Calculated properties

OH-terminated amorphous SiO2 (4.1 OH nm⁻²), butanal adsorbed, in-plane cell area 1.45 nm²
functional: transition-state theory on r2SCAN+rVV10
remark: not checked against measurements; one patch of a glass that a learned potential made; the slab has a lower form
Arrhenius activation energy Ea,des for desorption of the intact molecule, T = 250 °C: 1.08 eV
log10 of the pre-exponential for desorption of the adsorbed molecule without reaction, in s⁻¹, at 250 °C: 18.0
log10 of the molecular desorption rate constant in s⁻¹ at 150 °C: 5.1
log10 of the molecular desorption rate constant in s⁻¹ at 250 °C: 7.6
log10 of the molecular desorption rate constant in s⁻¹ at 350 °C: 9.2
log10 of the molecular desorption rate constant in s⁻¹ at 450 °C: 10.4